DFT results

tetragonal CaHgCl₄ (space group I4₁/a) by r²SCAN+rVV10 => density 4.21 g/cm³, energy above competing phases 28 meV/atom
trigonal Pt₂AgH (space group P3̄m1) by r²SCAN+rVV10 => density 16.73 g/cm³, cohesive energy 4.36 eV/atom, states at Fermi level 0.356 per eV per atom
orthorhombic PtF₄ (space group Fdd2) by r²SCAN => density 7.07 g/cm³, energy above competing phases -134 meV/atom, cohesive energy 3.28 eV/atom; vs experiment: density 7.08 g/cm³
orthorhombic Rb₂K₂H₃(OH) (space group Fmm2) by rev-vdW-DF2 => density 2.27 g/cm³, energy above competing phases 24 meV/atom
cubic Li₂ZnAl (space group Fm3̄m) by r²SCAN => density 3.02 g/cm³, energy above competing phases 136 meV/atom, cohesive energy 2.15 eV/atom, states at Fermi level 0.26 per eV per atom
SrAlSn (space group P3m1) by r²SCAN => density 4.40 g/cm³, energy above competing phases 33 meV/atom, cohesive energy 3.38 eV/atom, states at Fermi level 0.36 per eV per atom
tetragonal AgGaSiSe₄ (space group I4̄) by r²SCAN => density 4.95 g/cm³, energy above competing phases 41 meV/atom, cohesive energy 3.42 eV/atom; vs experiment: AgGaSiSe4 (orthorhombic): density 5.003 g/cm³ (180 K, calculated from X-ray cell)
hexagonal Li₄P (space group P6̄m2) by r²SCAN => density 1.17 g/cm³, cohesive energy 2.45 eV/atom, states at Fermi level 0.109 per eV per atom
NaCuTe2 (space group P4/nmm) by r²SCAN+rVV10 => density 5.65 g/cm³, energy above competing phases 34 meV/atom, cohesive energy 3.01 eV/atom, states at Fermi level 0.39 per eV per atom
orthorhombic LaSb₂Te (space group Cmcm) by r²SCAN => density 6.59 g/cm³, cohesive energy 3.74 eV/atom, states at Fermi level 0.395 per eV per atom
YPtZn (space group Pnma) by r²SCAN+rVV10 => density 10.11 g/cm³, energy above competing phases -68 meV/atom, cohesive energy 5.07 eV/atom, states at Fermi level 0.48 per eV per atom
orthorhombic RbNbB₂O₆ (space group Pmn2₁) by r²SCAN => density 3.49 g/cm³, energy above competing phases -8 meV/atom, cohesive energy 6.36 eV/atom
PbInIBr2 (space group P-1) by BEEF-vdW => density 4.56 g/cm³
orthorhombic KSbCl₄ (space group Cmc2₁) by r²SCAN+rVV10 => density 2.77 g/cm³, energy above competing phases 47 meV/atom, cohesive energy 2.97 eV/atom
monoclinic Li₂HgI₄ (space group Pm) by r²SCAN => density 4.59 g/cm³, energy above competing phases 30 meV/atom, cohesive energy 2.15 eV/atom
rhombohedral Li₂Cu₃Be (space group R3̄m) by r²SCAN => density 4.77 g/cm³, energy above competing phases 33 meV/atom, cohesive energy 3.14 eV/atom, states at Fermi level 0.32 per eV per atom
rhombohedral Ca₃NbON₃ (space group R3m) by r²SCAN+rVV10 => density 4.05 g/cm³, energy above competing phases 90 meV/atom, cohesive energy 5.66 eV/atom
trigonal Fr₂YAcS₄ (space group P3̄m1) by r²SCAN => density 5.60 g/cm³, energy above competing phases 34 meV/atom
monoclinic Tl₂ZnI₄ (space group P2₁) by r²SCAN+rVV10 => density 6.02 g/cm³, energy above competing phases 1 meV/atom, cohesive energy 2.45 eV/atom
CsNi2Te2 (space group I4/mmm) by r²SCAN => density 6.20 g/cm³, energy above competing phases 50 meV/atom, cohesive energy 3.37 eV/atom, states at Fermi level 0.74 per eV per atom
orthorhombic MgHSCl (space group Pmn2₁) by r²SCAN => density 2.20 g/cm³, energy above competing phases -4 meV/atom, cohesive energy 3.37 eV/atom
hexagonal Sr₆AgInN₂ (space group P6̄m2) by r²SCAN => density 4.21 g/cm³, energy above competing phases 36 meV/atom, cohesive energy 3.12 eV/atom, states at Fermi level 0.20 per eV per atom
tetragonal Zr₃ReIn (space group I4mm) by r²SCAN => density 9.19 g/cm³, states at Fermi level 0.633 per eV per atom
tetragonal BaLaNi₃As₃O (space group P4/nmm) by r²SCAN => density 6.76 g/cm³, energy above competing phases 0 meV/atom, cohesive energy 4.81 eV/atom, states at Fermi level 0.55 per eV per atom
hexagonal NaTe (space group P6₃/mmc) by r²SCAN+rVV10 => density 3.95 g/cm³, energy above competing phases 26 meV/atom, cohesive energy 2.64 eV/atom, states at Fermi level 0.43 per eV per atom
orthorhombic CaAsN (space group Pnma) by r²SCAN => density 4.18 g/cm³, energy above competing phases 163 meV/atom, cohesive energy 3.95 eV/atom
monoclinic Y₅Os₄Si₁₄ (space group P2₁/c) by r²SCAN => density 6.57 g/cm³, energy above competing phases -12 meV/atom, cohesive energy 5.82 eV/atom, states at Fermi level 0.32 per eV per atom
monoclinic LiYW₂O₈ (space group P2/c) by r²SCAN => density 6.73 g/cm³, energy above competing phases -13 meV/atom, cohesive energy 6.45 eV/atom; vs experiment: density 6.73 g/cm³ (wolframite type, single crystal)
tetragonal Cs₂K₈U₅O₂₀ (space group I4/m) by r²SCAN+rVV10 => density 5.46 g/cm³, energy above competing phases 13 meV/atom, cohesive energy 5.60 eV/atom
monoclinic Ga2S3 (space group Cc) by r²SCAN => density 3.56 g/cm³, energy above competing phases -32 meV/atom, cohesive energy 3.72 eV/atom; vs experiment: density 3.65 g/cm³ (298 K), cohesive energy 3.92 eV per atom (heats of formation)
rhombohedral SrSn₃S₄ (space group R3m) by r²SCAN+rVV10 => density 4.48 g/cm³, cohesive energy 4.06 eV/atom
rhombohedral CsLi₂Re₃O₁₂ (space group R3̄c) by r²SCAN => density 4.55 g/cm³, energy above competing phases 30 meV/atom, cohesive energy 5.35 eV/atom